Calculations on Cu<sub>12</sub>Pt<sub>3</sub>Ni (space group P4/mmm, no. 123) with r2SCAN meta-GGA yield a free-carrier plasma energy without interband screening of 6.24 eV, a localised surface plasmon Q factor (−ε<sub>1</sub>/ε<sub>2</sub>) for 633 nm light of 0.58, a solar absorptance of an opaque sample of 32 %, a visible transmittance T<sub>vis</sub> at a film thickness of 10 nm of 26 %, a hyperbolic bandwidth of 0.00 eV and an average interband dielectric loss factor ε″ over the 800–2500 nm band of 29.
With r2SCAN meta-GGA, we obtain for Li2AuTl (space group F-43m) a free-carrier plasma energy without interband screening of 7.13 eV, an energy of the lowest-lying plasmon of 2.97 eV, a width Δ(ħω) of the transparency band above the plasmon of 0.00 eV, a localised surface plasmon Q factor (−ε<sub>1</sub>/ε<sub>2</sub>) for 633 nm light of 2.9, a solar absorptance of an opaque sample of 23 % and a visible transmittance T<sub>vis</sub> at a film thickness of 10 nm of 57 %.
With r2SCAN meta-GGA, we obtain for VRh2Ir (space group Amm2) a free-carrier plasma energy without interband screening of 4.89 eV, a smallest principal value of unscreened ħω_p of 4.71 eV, an energy of the lowest-lying plasmon of 10.53 eV, a solar absorptance of an opaque sample of 32 %, a visible transmittance T<sub>vis</sub> at a film thickness of 10 nm of 5 % and a hyperbolic bandwidth of 0.00 eV.
With r2SCAN meta-GGA, we obtain for CuAu6Ga (space group I4/mmm) a free-carrier plasma energy without interband screening of 7.48 eV, a smallest principal value of unscreened ħω_p of 6.57 eV, a localised surface plasmon Q factor (−ε<sub>1</sub>/ε<sub>2</sub>) for 633 nm light of 2.7, a solar absorptance of an opaque sample of 22 %, a visible transmittance T<sub>vis</sub> at a film thickness of 10 nm of 47 % and a hyperbolic bandwidth of 0.00 eV.
Calculations on Zn<sub>2</sub>AgMg<sub>6</sub> (space group P-3m1, no. 164) with r2SCAN meta-GGA yield a free-carrier plasma energy without interband screening of 6.76 eV, a smallest principal value of unscreened ħω_p of 6.24 eV, an energy of the lowest-lying plasmon of 11.06 eV, a localised surface plasmon Q factor (−ε<sub>1</sub>/ε<sub>2</sub>) for 633 nm light of 1.7, a solar absorptance of an opaque sample of 15 % and a visible transmittance T<sub>vis</sub> at a film thickness of 10 nm of 18 %.
Calculations on Al<sub>4</sub>AuCu<sub>3</sub>Y<sub>2</sub> (space group P-4m2, no. 115) with r2SCAN meta-GGA yield a free-carrier plasma energy without interband screening of 5.59 eV, a smallest principal value of unscreened ħω_p of 4.87 eV, an energy of the lowest-lying plasmon of 13.86 eV, a localised surface plasmon Q factor (−ε<sub>1</sub>/ε<sub>2</sub>) for 633 nm light of 0.97, a solar absorptance of an opaque sample of 35 % and a visible transmittance T<sub>vis</sub> at a film thickness of 10 nm of 46 %.
Calculations on RuYB<sub>4</sub> (space group Pbam, no. 55) with r2SCAN meta-GGA yield a free-carrier plasma energy without interband screening of 2.76 eV, a smallest principal value of unscreened ħω_p of 2.54 eV, an energy of the lowest-lying plasmon of 20.58 eV, a solar absorptance of an opaque sample of 54 %, a visible transmittance T<sub>vis</sub> at a film thickness of 10 nm of 28 % and a hyperbolic bandwidth of 0.00 eV.
With r2SCAN+rVV10, we obtain for Sr<sub>4</sub>Sb<sub>2</sub>N (space group I4/mmm, no. 139) a free-carrier plasma energy without interband screening of 2.17 eV, a smallest principal value of unscreened ħω_p of 1.53 eV, an energy of the lowest-lying plasmon of 9.29 eV, a solar absorptance of an opaque sample of 73 %, a visible transmittance T<sub>vis</sub> at a film thickness of 10 nm of 82 % and a hyperbolic bandwidth of 0.00 eV.
Calculations on ScPd4Au3 (space group I4/mmm) with r2SCAN meta-GGA yield a free-carrier plasma energy without interband screening of 3.60 eV, a smallest principal value of unscreened ħω_p of 3.50 eV, a localised surface plasmon Q factor (−ε<sub>1</sub>/ε<sub>2</sub>) for 633 nm light of 0.16, a solar absorptance of an opaque sample of 38 %, a visible transmittance T<sub>vis</sub> at a film thickness of 10 nm of 19 % and a hyperbolic bandwidth of 0.00 eV.
Calculations on AgY<sub>5</sub> (space group P4/mmm, no. 123) with r2SCAN meta-GGA yield a free-carrier plasma energy without interband screening of 2.92 eV, a smallest principal value of unscreened ħω_p of 1.49 eV, an energy of the lowest-lying plasmon of 11.95 eV, a localised surface plasmon Q factor (−ε<sub>1</sub>/ε<sub>2</sub>) for 633 nm light of 0.06, a solar absorptance of an opaque sample of 46 % and a visible transmittance T<sub>vis</sub> at a film thickness of 10 nm of 31 %.
Calculations on Ga<sub>2</sub>CdLi<sub>8</sub> (space group R-3m, no. 166) with r2SCAN meta-GGA yield a free-carrier plasma energy without interband screening of 5.71 eV, an energy of the lowest-lying plasmon of 2.74 eV, a width Δ(ħω) of the transparency band above the plasmon of 0.00 eV, a localised surface plasmon Q factor (−ε<sub>1</sub>/ε<sub>2</sub>) for 633 nm light of 3.2, a solar absorptance of an opaque sample of 23 % and a visible transmittance T<sub>vis</sub> at a film thickness of 10 nm of 65 %.
With r2SCAN meta-GGA, we obtain for Ga<sub>5</sub>InRh<sub>6</sub> (space group Cmmm, no. 65) a free-carrier plasma energy without interband screening of 4.92 eV, an energy of the lowest-lying plasmon of 18.85 eV, a solar absorptance of an opaque sample of 47 %, a visible transmittance T<sub>vis</sub> at a film thickness of 10 nm of 27 %, a hyperbolic bandwidth of 0.00 eV and an average interband dielectric loss factor ε″ over the 800–2500 nm band of 18.
With r2SCAN meta-GGA, we obtain for MgRhIn4 (space group Pmma) a free-carrier plasma energy without interband screening of 4.38 eV, a smallest principal value of unscreened ħω_p of 3.84 eV, an energy of the lowest-lying plasmon of 12.44 eV, a localised surface plasmon Q factor (−ε<sub>1</sub>/ε<sub>2</sub>) for 633 nm light of 0.31, a solar absorptance of an opaque sample of 35 % and a visible transmittance T<sub>vis</sub> at a film thickness of 10 nm of 15 %.
With r2SCAN meta-GGA, we obtain for AuPd<sub>6</sub>Rh (space group P4/mmm, no. 123) a free-carrier plasma energy without interband screening of 5.09 eV, a smallest principal value of unscreened ħω_p of 4.47 eV, a localised surface plasmon Q factor (−ε<sub>1</sub>/ε<sub>2</sub>) for 633 nm light of 0.80, a solar absorptance of an opaque sample of 26 %, a visible transmittance T<sub>vis</sub> at a film thickness of 10 nm of 21 % and a hyperbolic bandwidth of 0.00 eV.
Calculations on dysprosium rhodium silicide (DyRh3Si2) (space group P6/mmm) with r2SCAN meta-GGA yield a free-carrier plasma energy without interband screening of 5.05 eV, a smallest principal value of unscreened ħω_p of 2.84 eV, an energy of the lowest-lying plasmon of 19.17 eV, a solar absorptance of an opaque sample of 38 %, a visible transmittance T<sub>vis</sub> at a film thickness of 10 nm of 27 % and a hyperbolic bandwidth of 0.00 eV.
With r2SCAN meta-GGA, we obtain for AlAu<sub>2</sub>Hf<sub>3</sub> (space group Fd-3m, no. 227) a free-carrier plasma energy without interband screening of 2.01 eV, an energy of the lowest-lying plasmon of 16.02 eV, a localised surface plasmon Q factor (−ε<sub>1</sub>/ε<sub>2</sub>) for 633 nm light of 0.12, a solar absorptance of an opaque sample of 42 %, a visible transmittance T<sub>vis</sub> at a film thickness of 10 nm of 26 % and an average interband dielectric loss factor ε″ over the 800–2500 nm band of 43.